When IrCo (R-3m) (-0.8% biaxial strain in the (0001) plane) is calculated with PBEsol, the a is 2.614 Å, the lattice parameter c is 12.46 Å, the ρ is 16.96 g/cm3, the avg. NN distance rNN is 2.568 Å, the shortest center-to-vertex distance in the Ir coordination polyhedron is 2.568 Å and the maximum distance from Ir to its first-shell neighbors is 2.614 Å.